Calculated properties

RhLaSiN (space group P4/nmm) | PBEsol | B_0 160 GPa